Computed values

| compound | symmetry | theory | result |
|---|---|---|---|
| Li4BeN2 | R-3m | DFT (r2SCAN) | electron effective mass in the ab plane 0.68 m₀; electron effective mass along c 0.53 m₀ |
| rhombohedral K₂SrGeCl₆ | R3 | r2SCAN+rVV10 | electron effective mass in the ab plane 1.7 m₀; electron effective mass along c 1.4 m₀ |
| monoclinic TmP₅O₁₄ | C2/c | DFT (r2SCAN) | me* at 3° from the (100) plane normal 0.52 m₀; conduction-band effective mass along b 0.53 m₀; electron effective mass in a direction tilted 3 degrees from the c axis 0.60 m₀ |
| Co(VO)2(PO4)2 | P21/c | r2SCAN+U | effective electron mass at 7° to the [101̄] direction 12 m₀; effective electron mass at 8° to the [101] direction 20 m₀; conduction-band effective mass along b 38 m₀ |
| BaPd2Se4 | P21/m | r2SCAN+rVV10 | me* at 16° from the (100) plane normal 0.40 m₀; electron effective mass in a direction tilted 16 degrees from the c axis 1.0 m₀; conduction-band effective mass along b 1.1 m₀ |
| hexagonal (H₃O)In(HPO₃)₂ | P6₃mc | r2SCAN+rVV10 | electron effective mass in the ab plane 0.52 m₀; electron effective mass along c 1.4 m₀ |
| C10H8N4I4 | P-1 | r2SCAN+rVV10 | electron m* at 2° relative to the a axis 1.2 m₀; electron effective mass at 7° from the b axis 35 m₀ |
| Ba5Ho8Zn4O21 | I4/m | DFT (r2SCAN) | electron effective mass in the ab plane 5.8 m₀; electron effective mass along c 1.0 m₀ |
| monoclinic C₁₆H₈F₄N₂S₂ | P2₁/c | r2SCAN+rVV10 | me* along a 2.0 m₀; conduction-band effective mass along b 9.4 m₀ |
| CaBi2O4 | Cm | DFT (r2SCAN) | conduction-band effective mass along b 2.3 m₀; me* (⊥ bc) 3.3 m₀; electron effective mass along c 18 m₀ |
| Tl4Y3NpSe8 | R-3m | r2SCAN+rVV10 | electron effective mass in the ab plane 0.61 m₀; electron effective mass along c 4.5 m₀ |
| TlCu2AsCl6 | R-3 | r2SCAN+rVV10 | electron effective mass in the ab plane 0.57 m₀; electron effective mass along c 1.0 m₀ |
| monoclinic K₂U₂SnTe₆ | C2/m | r2SCAN+rVV10 | me* along a 0.98 m₀ |
| orthorhombic CaMg₁₄FeO₁₆ | Pmmm | r2SCAN+U | electron effective mass along c 0.37 m₀; me* along a 0.37 m₀; conduction-band effective mass along b 0.39 m₀ |
| C16H17ClO | P-1 | r2SCAN+rVV10 | me* at 20° from the (010) plane normal 2.7 m₀; electron m* at 20° relative to the a axis 12 m₀ |
| tetragonal ordered Sr₀.₅Ca₀.₅ClF | P4/nmm | DFT (r2SCAN) | electron effective mass in the ab plane 0.49 m₀; electron effective mass along c 1.2 m₀ |